{"formula": "Nb4B", "sg": "Pmmn", "xc": "r2SCAN", "volume [Å³/atom]": 15.4}
{"formula": "BaPbO3", "sg": "Imma", "xc": "r2SCAN", "magnetic moment [μB/atom]": 0.00}
{"formula": "spinel BeP2N4", "xc": "HSEsol", "volume [Å³/atom]": 7.4}
{"formula": "tetragonal Al4HfGeSb", "sg": "P4/nmm, no. 129", "xc": "r2SCAN", "density [g/cm³]": 6.13, "energy above competing phases [meV/atom]": 259, "cohesive energy [eV/atom]": 3.95, "states at Fermi level [per eV per atom]": 0.43}
{"formula": "monoclinic MoCrF7", "sg": "P21, no. 4", "xc": "r²SCAN+U+rVV10", "calculated least direct gap [eV]": 1.94}
{"formula": "cubic V4Mn3LaO12", "sg": "Im-3, no. 204", "xc": "r²SCAN+U", "bulk modulus [GPa]": 213}
{"formula": "monoclinic RuAu2O5", "sg": "C2/m, no. 12", "xc": "r2SCAN", "magnetic moment [μB/atom]": 0.00}
{"formula": "Bi3AsTe3", "sg": "P21/m", "xc": "r²SCAN+D4", "bulk modulus [GPa]": 32}